formula  space group  theory  index of refraction computed with r²SCAN  r²SCAN-calculated refractive index anisotropy Δn
LiCaC2N  Cm  r2SCAN, on the structure from r2SCAN, of the electrons alone  2.091  0.482
Rb2CuP3S9  P1  r2SCAN, on the structure from HSEsol, of the electrons alone, at long wavelengths  1.973  0.197
Ag2Cd(CN)4  P2/m  r2SCAN, on the structure from r2SCAN, of the electrons alone, at long wavelengths  1.822  0.167
ordered Ga0.25Al0.75N  P3m1  r2SCAN, on the structure from r2SCAN, of the electrons alone  2.115  0.039
LuInN2  R-3m  r2SCAN, on the structure from HSEsol, of the electrons alone, at long wavelengths  2.789  0.105